DFT results

When an O atom (bonded to 3 In and 1 Ga at 1.95 to 2.24 Å) in amorphous In-Ga oxide (In:Ga = 1:2) (defect-free, quenched sample 3) is calculated with r²SCAN (remark: such values missed their lab check; a learned potential made the glass; the sign means little, as η is near 1), the quadrupole coupling C_Q of ¹⁷O is 1.21 MHz and the field-gradient asymmetry η is 0.97.
When an O atom (bonded to 2 In and 1 Ga at 1.86 to 2.07 Å) in amorphous indium-gallium oxide (2:1 In:Ga) (defect-free, quenched sample 8) is calculated with r²SCAN (remark: such values missed their lab check; a learned potential made the glass), the quadrupole coupling C_Q of ¹⁷O is 5.41 MHz and the field-gradient asymmetry η is 0.46.
When an O atom (bonded to 1 In, 1 Ga and 1 Zn; 3.30 Å from the defect) at two interstitial H from a split H2 (charge 0; as one H on metal and a hydroxyl; the metals nearest to either H are Zn at 1.9 Å, In at 1.9 Å, Ga at 2.4 Å, In at 2.5 Å and Zn at 3.2 Å) in low-density non-crystalline InGaZnO4 (mass density 4.75 g/cm³) is calculated with r²SCAN (remark: such values missed their lab check; a learned potential made the glass), the quadrupole coupling C_Q of ¹⁷O is 4.57 MHz and the field-gradient asymmetry η is 0.56.
When an O atom (bonded to 1 In and 2 Ga; 3.66 Å from the defect) at an O vacancy (charge 0; the missing O was bonded to 1 In and 2 Ga; nearest metals Ga at 1.6 Å, Ga at 2.1 Å, In at 2.2 Å, Ga at 3.0 Å and Ga at 3.3 Å) in amorphous indium-gallium oxide (1:5 In:Ga) is calculated with HSE06 on r²SCAN geometries (remark: such values missed their lab check; a learned potential made the glass), the quadrupole coupling C_Q of ¹⁷O is 5.49 MHz.
When an O atom (bonded to 1 Ga and 3 Zn; 3.95 Å from the defect) at interstitial H (charge +1; as a hydroxyl; nearest metals Zn at 2.4 Å, Zn at 2.5 Å, Ga at 2.6 Å, Zn at 2.7 Å and Ga at 3.0 Å) in amorphous gallium-zinc oxide (2:1 Ga:Zn) is calculated with HSE06 on r²SCAN geometries (remark: such values missed their lab check; a learned potential made the glass; includes a lasting rearrangement of the glass), the quadrupole coupling C_Q of ¹⁷O is -3.37 MHz.
We ran HSE06 on r²SCAN geometries on an O atom (bonded to 2 In, 1 Ga and 1 Zn at 2.01 to 2.23 Å) in amorphous oxide with a metal composition of In:Ga:Zn = 1:2:1 (defect-free, quenched sample 7) (remark: such values missed their lab check; a learned potential made the glass) and found that its quadrupole coupling C_Q of ¹⁷O is -2.16 MHz.
When an O atom (bonded to 3 Ga at 1.84 to 1.91 Å) in amorphous gallium-zinc oxide (1:1 Ga:Zn) (defect-free, quenched sample 3) is calculated with r²SCAN (remark: such values missed their lab check; a learned potential made the glass), the quadrupole coupling C_Q of ¹⁷O is 5.55 MHz and the field-gradient asymmetry η is 0.50.
We ran LAK on r²SCAN geometries on an O atom (bonded to 1 In and 3 Ga; 3.82 Å from the defect) at interstitial H (charge +1; as a hydroxyl; nearest metals Zn at 2.3 Å, Ga at 2.6 Å, In at 2.6 Å, In at 2.7 Å and Ga at 2.9 Å) in amorphous In-Ga-Zn oxide (In:Ga:Zn = 2:3:1) (remark: such values missed their lab check; a learned potential made the glass) and found that its quadrupole coupling C_Q of ¹⁷O is 3.68 MHz.
We ran r²SCAN on an O atom (bonded to 3 Ga; 2.29 Å from the defect) at interstitial H (charge +1; as a hydroxyl; nearest metals Ga at 2.4 Å, Ga at 2.4 Å, Ga at 2.8 Å, Zn at 2.9 Å and Ga at 3.0 Å) in amorphous oxide with a metal composition of In:Ga:Zn = 1:4:1 (remark: such values missed their lab check; a learned potential made the glass) and found that its quadrupole coupling C_Q of ¹⁷O is 4.92 MHz and its field-gradient asymmetry η is 0.86.
When an O atom (bonded to 1 Ga and 3 Zn; 3.64 Å from the defect) at interstitial H (charge +1; as a hydroxyl; nearest metals Ga at 2.5 Å, Zn at 2.6 Å, Zn at 2.9 Å, Zn at 2.9 Å and Zn at 3.0 Å) in amorphous gallium-zinc oxide (1:5 Ga:Zn) is calculated with HSE06 on r²SCAN geometries (remark: such values missed their lab check; a learned potential made the glass), the quadrupole coupling C_Q of ¹⁷O is 5.46 MHz.
When an O atom (bonded to 3 In and 1 Zn; 3.27 Å from the defect) at interstitial H (charge +1; as a hydroxyl; nearest metals In at 2.6 Å, Ga at 2.6 Å, In at 2.7 Å, In at 3.1 Å and In at 3.2 Å) in amorphous oxide with a metal composition of In:Ga:Zn = 2:1:3 is calculated with LAK on r²SCAN geometries (remark: such values missed their lab check; a learned potential made the glass; includes a lasting rearrangement of the glass), the quadrupole coupling C_Q of ¹⁷O is 1.69 MHz.
We ran r²SCAN on an O atom (bonded to 3 Ga at 1.83 to 1.91 Å) in amorphous gallium-zinc oxide (5:1 Ga:Zn) (defect-free, quenched sample 8) (remark: such values missed their lab check; a learned potential made the glass) and found that its quadrupole coupling C_Q of ¹⁷O is 5.45 MHz and its field-gradient asymmetry η is 0.30.
When an O atom (bonded to 3 In and 1 Zn; 3.81 Å from the defect) at interstitial H (charge -1; as a hydroxyl; nearest metals In at 2.4 Å, In at 2.7 Å, In at 2.7 Å, In at 3.0 Å and Ga at 3.2 Å) in amorphous oxide with a metal composition of In:Ga:Zn = 3:1:1 is calculated with HSE06 on r²SCAN geometries (remark: such values missed their lab check; a learned potential made the glass; the structure isn't a minimum in HSE06; it may ionize in a larger cell; metals trap two of the electrons, and in HSE06 such forms are almost never as stable as charge +1), the quadrupole coupling C_Q of ¹⁷O is 1.91 MHz.
We ran HSE06 on r²SCAN geometries on an O atom (bonded to 2 In and 2 Zn; 2.81 Å from the defect) at an O vacancy holding two H (charge 0; as two H on metals; the missing O was bonded to 2 In and 2 Zn; nearest metals Zn at 2.1 Å, In at 2.3 Å, In at 2.5 Å, In at 3.0 Å and Zn at 3.3 Å) in amorphous indium-zinc oxide (2:1 In:Zn) (remark: such values missed their lab check; a learned potential made the glass; includes a lasting rearrangement of the glass; the sign means little, as η is near 1) and found that its quadrupole coupling C_Q of ¹⁷O is -2.95 MHz.